Simulation summary

BrISc (P21/m, monoclinic)
functional: SCAN+rVV10
DOS within ~0.4 eV of E_F: 0.711 states/eV per atom

Al5La3Ni (P31m, trigonal), Si incorporated on the Al sublattice (9-fold site), site fraction 1/15
functional: DFT (r2SCAN)
DOS within ~0.4 eV of E_F: 0.590 states/eV per atom

GaNY3 (Cmcm, orthorhombic)
functional: DFT-PBEsol
DOS within ~0.4 eV of E_F: 0.704 states/eV per atom

AgAuNi2Sn4 (C2/m, monoclinic), neutral Au on the Ni site, 32 atoms per supercell
functional: HISS
DOS within ~0.4 eV of E_F: 0.285 states/eV per atom

AlFrGe (P4/nmm, tetragonal), As incorporated on the Ge sublattice, site fraction 1/8
functional: HSE12
DOS within ~0.4 eV of E_F: 0.086 states/eV per atom

ScIrCoB2 (I-4m2)
functional: HSE12s
DOS within ~0.4 eV of E_F: 0.313 states/eV per atom

Ni2PtRuSi8 (P-1, triclinic)
functional: DFT (r2SCAN)
DOS within ~0.4 eV of E_F: 0.224 states/eV per atom

MoReS3Se (Pmm2, orthorhombic)
functional: r2SCAN+D3(BJ)
DOS within ~0.4 eV of E_F: 0.476 states/eV per atom

AlCu2GaPd2Zr2 (P-4m2, tetragonal), In incorporated on the Pd sublattice, dopant: In, 12.5%
functional: DFT (r2SCAN)
DOS within ~0.4 eV of E_F: 0.295 states/eV per atom

Ge6Si5C3 (Cm)
functional: SOGGA11
DOS within ~0.4 eV of E_F: 0.109 states/eV per atom

HfMoSn2Se8, sheet
functional: hybrid DFT (HSE06)
DOS within ~0.4 eV of E_F: 0.237 states/eV per atom

IrO2 (P42/mnm)
functional: DFT (r2SCAN)
DOS within ~0.4 eV of E_F: 0.464 states/eV per atom
G_Hill: 107.6 GPa
Young's modulus (Voigt–Reuss–Hill average): 288.3 GPa
elastic modulus C11: 338.5 GPa
elastic modulus C12: 281.3 GPa
elastic modulus C13: 211.8 GPa

moncheite (PtTe2), Ge incorporated on the Te sublattice, site fraction 1/18
functional: hybrid DFT (HSE06)
DOS within ~0.4 eV of E_F: 0.240 states/eV per atom

PSiTe2Y4 (P2/m, monoclinic), Sn incorporated on the Si sublattice, site fraction 1/4
functional: DFT (LDA)
DOS within ~0.4 eV of E_F: 0.294 states/eV per atom

CaFeNP (P4/nmm, tetragonal)
functional: r2SCAN+SOC
DOS within ~0.4 eV of E_F: 0.343 states/eV per atom

Ge3Ir2Ti3 (P-62m, hexagonal), Al incorporated on the Ge sublattice, site fraction 1/9
functional: MS-PBEl
DOS within ~0.4 eV of E_F: 0.588 states/eV per atom

Heusler AlCo2Ti (Fm-3m, cubic), W incorporated on the Ti sublattice, dopant: W, 25%
functional: MS-PBEl
DOS within ~0.4 eV of E_F: 0.318 states/eV per atom
spin polarization near the Fermi level: 95.13 %
net spin magnetisation per cell: 6 μB
maximum spin magnetic moment on a single atom: 0.970 μB

AuGa2Se4 (P-42m, tetragonal), neutral Se monovacancy, 28 atoms per supercell
functional: r2SCAN+SOC
DOS within ~0.4 eV of E_F: 0.362 states/eV per atom

Pt10GeSi4 (C2/m), Cu substituting for Pt (next to 1 Ge, 6 Pt and 3 Si), 10% Cu
functional: r2SCAN+SOC
DOS within ~0.4 eV of E_F: 0.285 states/eV per atom

AsMnS2Se2 (P-1, triclinic)
functional: r2SCAN+rVV10
DOS within ~0.4 eV of E_F: 0.245 states/eV per atom
spin polarization near the Fermi level: 4.65 %
maximum spin magnetic moment on a single atom: 3.050 μB
energy of mixing ΔE_mix (reference states: MnAsSe4 and MnAsS4, both in space group C2/m): 7.285 meV atom⁻¹

Al5GeIn6P10Sb2 (Cm, monoclinic), near configuration
functional: hybrid DFT (HSE06)
DOS within ~0.4 eV of E_F: 0.097 states/eV per atom

Al5LaY4 (P4/mmm, tetragonal), neutral Y on the Al site (14-fold site), 40 atoms per supercell
functional: DFT-PBEsol
DOS within ~0.4 eV of E_F: 0.607 states/eV per atom

InIrO8Sc2 (Cmmm, orthorhombic), neutral O monovacancy (next to 1 Ir), 24 atoms per supercell
functional: TM
DOS within ~0.4 eV of E_F: 0.473 states/eV per atom

NbNi2Si2 (I4/mmm, tetragonal), neutral Nb on the Ni site, 25 atoms per supercell
functional: DFT (r2SCAN)
DOS within ~0.4 eV of E_F: 0.465 states/eV per atom

WReSe4, sheet
functional: optB88-vdW
DOS within ~0.4 eV of E_F: 0.375 states/eV per atom

Co3Pt5 (Cmmm, orthorhombic), neutral Pt monovacancy (site 3 of 3), 32 atoms per supercell
functional: DFT (r2SCAN)
remark: doubtful
DOS within ~0.4 eV of E_F: 0.812 states/eV per atom
spin polarization near the Fermi level: -44.70 %
net spin magnetisation per cell: 32.7 μB

211 MAX phase AlCNb2, Fe incorporated on the Nb sublattice, site fraction 1/16
functional: r2SCAN+rVV10
DOS within ~0.4 eV of E_F: 0.358 states/eV per atom
spin polarization near the Fermi level: -3.31 %
net spin magnetisation per cell: 3.304 μB
maximum spin magnetic moment on a single atom: 2.897 μB

Pt3AuSb8 (R-3)
functional: r2SCAN+SOC
DOS within ~0.4 eV of E_F: 0.296 states/eV per atom

B4Ir4Y (P42/n, tetragonal)
functional: DFT-PBEsol
DOS within ~0.4 eV of E_F: 0.306 states/eV per atom

B2 RuTi, W incorporated on the Ru sublattice, site fraction 1/16
functional: DFT (r2SCAN)
DOS within ~0.4 eV of E_F: 0.302 states/eV per atom

InNTi2 (P63/mmc, hexagonal), Gd incorporated on the In sublattice, site fraction 1/8
functional: PBEsol+U+SOC
DOS within ~0.4 eV of E_F: 0.617 states/eV per atom
net spin magnetisation per cell: 8.602 μB
maximum spin magnetic moment on a single atom: 7.034 μB
largest orbital moment magnitude on any atom: 0.010 μB

C3Ge7Sn2 (Cm, monoclinic), P incorporated on the C sublattice (site 2 of 3), site fraction 1/9
functional: SOGGA11
DOS within ~0.4 eV of E_F: 0.134 states/eV per atom